## ruthenium (Ru) (P63/mmc), substitutional copper (CuRu), 96-site supercell
r²SCAN results
intermediate principal component of the force-dipole tensor: -2.9 eV
highest eigenvalue of the force-dipole tensor: -1.6 eV